First-principles data

Co4Ni2Pd3 (space group C2/m, no. 12) by r²SCAN -> mean Bader charge (Co) 0.25 e, mean Bader charge (Ni) 0.03 e, mean Bader charge (Pd) -0.35 e